Crystal  Space group  Case  Theory  Static dielectric constant  measured
TiO$_{2}$  P3$_{1}$21  -  DFT-PBE  8  TiO2 (rutile, P42/mnm): static permittivity = 85 (ceramic)
ordered Ga$_{0.5}$Al$_{1.5}$O$_{3}$  R-3  +2% equibiaxial strain in (0001), other strain components zero  DFT-PBEsol  11  -